The reaction Mo(CO)6 → Mo(CO)5* + CO* at a full inhibitor layer of pivalic acid (bound by tBuCOOH → C5H9O2* + ½ H2; 3.9 per nm²), less one molecule per cell, on bare TiN(100) surface (A = 1.78 nm² per cell) was studied in r2SCAN+rVV10 (remark: not checked against measurements), where its ETS relative to the separated reactants equals 2.20 eV and its ΔE‡ shift of the TS level by the inhibitor (inhibited − uninhibited, best site on each) equals 3.29 eV.
Within transition-state theory on r2SCAN+rVV10, the reaction Ru(tmm)(CO)3 → RuC7H6O3* (in which the surface's O-H bond parts; Ru(tmm)(CO)3 = tricarbonyl(trimethylenemethane)ruthenium) at a full inhibitor layer of (dimethylamino)trimethylsilane (bound by SiMe3(NMe2) + H* → SiC3H9* + C2H7N; 3.1 per nm²) on hydroxylated (-111) surface of monoclinic HfO2 with terminal and bridging OH coverages of 2.3 and 2.3 nm⁻², respectively (surface cell area 1.31 nm², p = 10 Pa) (remark: not checked against measurements; a higher saddle may lie on the way; other bonds change too; the product can fall back, so it assumes a further step that takes 1 s; with estimated vibrations) is found to have a log10 of the net turnover frequency in s⁻¹ at 150 °C, neglecting competing reactions of -48.0, a log10 of the net turnover frequency in s⁻¹ at 250 °C, neglecting competing reactions of -41.7 and a log10 of the net turnover frequency in s⁻¹ at 350 °C, neglecting competing reactions of -37.5.
Imidazole adsorbed on pristine Ru(0001) (A = 1.01 nm² per cell) was studied in r2SCAN+rVV10, where its change in the cell's dipole moment on adsorption (positive if its positive end points outward) equals 0.59 e Å, its work function change ΔΦ on adsorption equals -1.07 eV, its zero-point energy (ZPE) contribution to the adsorption energy equals -0.02 eV and its entropy change on adsorption (harmonic approximation, 250 °C, 1 bar) equals -199 J/(mol K).
The reaction SiH3(NSi2H6) → SiH2(NSi2H6)* + H* at a full inhibitor layer of aniline (bound by aniline → C6H6N* + ½ H2; 2.7 per nm²) on bare W(110) (1.48 nm² cell, gas at 10 Pa) was studied in transition-state theory on rev-vdW-DF2//r2SCAN+rVV10 (remark: not checked against measurements; from a constrained structure, not a true saddle; the inhibitors move aside, over an unknown barrier; the rate leaves out the wait in a deeper state, so may be far too fast; the top may be a constrained point on the way into the layer; with estimated vibrations), where its log10 of the net turnover frequency in s⁻¹ at 150 °C, neglecting competing reactions equals 1.9, its log10 of the net turnover frequency in s⁻¹ at 250 °C, neglecting competing reactions equals 1.6 and its log10 of the net turnover frequency in s⁻¹ at 350 °C, neglecting competing reactions equals 1.3.
The reaction O-[C5H10F3Si]* + Ru(EtCp)2 → O-Ru(EtCp)* + [C5H10F3Si]EtCp (Ru(EtCp)2 = bis(ethylcyclopentadienyl)ruthenium) at a full inhibitor layer of (dimethylamino)dimethyl(3,3,3-trifluoropropyl)silane (bound by SiMe2(C2H4CF3)(NMe2) + H* → SiC5H10F3* + C2H7N; 2.1 per nm²) on non-crystalline SiO2 with 4.1 surface OH groups per square nanometer (A = 1.45 nm² per cell) was studied in ωB97M-V//r2SCAN+rVV10 (remark: not checked against measurements; a higher saddle may lie on the way; one patch of a glass that a learned potential made; the slab has a lower form), where its ETS relative to the separated reactants equals 2.68 eV and its activation energy from the adsorbed state equals 3.62 eV.
Within transition-state theory on rev-vdW-DF2//r2SCAN+rVV10, the reaction C3H7O* → C3H6O + H* at a full inhibitor layer of isopropanol (bound by iPrOH → C3H7O* + ½ H2; 3.4 per nm²) on pristine Cu(111) (A = 1.48 nm² per cell) (remark: r2SCAN+rVV10 missed its lab check on layers' densities and losses) is found to have a kB T² d ln k_fwd/dT at 250 °C of 0.96 eV, a log10 of the forward reaction rate constant in s⁻¹, T = 250 °C of 4.5, a base-10 logarithm of the reverse rate coefficient in s⁻¹ at 250 °C of 5.5, an Ea for desorption of the gaseous product (Arrhenius, 250 °C) of 0.29 eV and a log10 k_des (k_des in s⁻¹) for the gaseous product at 250 °C of 12.8.